Computed values

## *Ru(C2H5) → *Ru + *C2H5 on Ru(10-15)
optB88-vdW//rev-vdW-DF2 results
remark: the same calculation in rev-vdW-DF2 missed its lab check
activation barrier relative to the adsorbed reactant: 0.39 eV

## CCHCHCCHCO* dissociation into CHCCHCHC* and CO* on Rh(211)
RPBE//rev-vdW-DF2 results
activation barrier relative to the adsorbed reactant: 0.46 eV